1. niobium tetratelluride(110) surface (P4/mcc), 13.8 Å thick film: PET-MAD-S 1.6 (machine-learned potential) surface energy γ 0.1 J/m2
2. germanium(IV) nitride (I-43d), point defect N_i (q = 0), 28 atoms per supercell: rSCAN net spin magnetic moment per cell 1 Bohr magnetons, largest atomic spin magnetic moment 0.345 Bohr magnetons
3. Fe2Co (Fmmm): PW91 density of states N(E) averaged over approximately E_F ± 0.2 eV 0.678 states/eV per atom, mean Fermi speed 3.854 10⁵ m/s, spin polarization near E_F -35.07 %, largest atomic spin magnetic moment 2.558 Bohr magnetons
4. KCaCO3F(11-20) surface (P-6m2), 10.3 Å thick film: PBE mean distance to the closest neighbouring atom 1.782 Å, height difference between the highest and lowest nuclei in the film 9.727 Å, shortest interatomic contact 1.266 Å
5. simple cubic germanium (Pm-3m), point defect B_i (q = 0), 32 atoms per supercell: r2SCAN density of states N(E) averaged over approximately E_F ± 0.4 eV 0.415 states/eV per atom
6. W3MoSe6Te2 (P3m1): PBE+D3(BJ) a-axis length 3.334 Å, unit-cell parameter c 26.02 Å
7. TiCd(100) surface (P4/nmm), 10.0 Å thick film: PBEsol work function Φ 3.7 eV
8. Li2TaNbS6 (R3), point defect Vac_Li (q = 0) (site 1 of 2), pure-element reservoirs, 30-atom supercell: optB86b-vdW (remark: doubtful: it includes the strain energy of another functional's geometry) formation energy E_f 3.2 eV